DFT results

Formula; Symmetry; Case; experiment; Theory; Remark; Result
MnAs (100); #62; 5.4 Å thick film; -; PET-OMat-S (machine-learned potential); -; surface energy 1.6 J m⁻²
NbIrSi (001); #62; 14.5 Å thick film; -; PBEsol; -; vacuum work function 4.4 eV
Sb4Se3Te3; P1; -; Sb2Se1.5Te1.5 (alloy): optical gap = 0.09 eV (optical properties); r2SCAN+D3(BJ); -; "theoretical largest Eg near the Fermi energy 0.209 eV; theoretical energy gap between occupied and unoccupied states 0.209 eV"
ordered In0.625Ga0.375N; #81; -; -; MACE-MPA-0 (machine-learned potential); -; cell volume per atom 14 Å^3/atom
2H-MoTe2; P63/mmc; sheet, 1 layer; -; rev-vdW-DF2; -; "avg. NN distance rNN 2.729 angstrom; thickness between the outermost atoms 3.629 angstrom; lattice parameter a 3.529 angstrom"
CdZn5O6; #146; -; -; LDA; doubtful: it includes the strain energy of another functional's geometry; formation energy -1.6 eV per atom
As2Se3; C2/m; sheet, 2 layers; bulk As2Se3 (amorphous): optical gap = 1.73 eV (300 K, bulk glass); PBE+D3(BJ); -; theoretical bandgap 0.7 eV
PtPdSi2; #26; -; -; PBE; -; cell volume per atom 15 Å^3/atom
FeCoB (010); #46; 5.0 Å thick film; -; WC; -; "density of states N(E) averaged over approximately EF ± 0.2 eV 0.902 states/eV per atom; spin polarization near the Fermi level -40.26 %; max. atomic spin moment ms 2.477 μ_B"
MnPdTe2; #164; -; -; PBEsol; -; magnetization M 0.9 Bohr magnetons per atom
SrSi2 (11-20); #166; 3.9 Å thick film; -; PET-MAD-S 1.6 (machine-learned potential); -; surface energy 0.8 J m⁻²
Al5Ga3Te4Se4; -; freestanding sheet; -; PBEsol; doubtful; EA 3.9 eV
GeSi3; P3m1; neutral Si vacancy (next to 3 Ge and 1 Si), under -1.5% of biaxial strain in the (0001) plane, 36-atom cell, Si-rich; -; PBE; -; energy of formation 2.3 eV
In2Ga3AlN6; #156; point defect Pb_In (site 2 of 2), site fraction 1/8; -; PBEsol; -; theoretical energy gap between occupied and unoccupied states 0.000 eV
W2Mo2Se7Te; #156; neutral point defect V_Mo (next to 6 Se), supercell size: 36 atoms; -; LDA; doubtful: the moment doesn't fit the electron count, so bands are partly filled on this k-mesh; "total magnetization of the cell 0.599 μ_B; max. atomic spin moment ms 0.070 μ_B"
Sr3CaAs2H2; #69; -; -; MACE-MPA-0 (machine-learned potential); -; cell volume per atom 25 Å^3/atom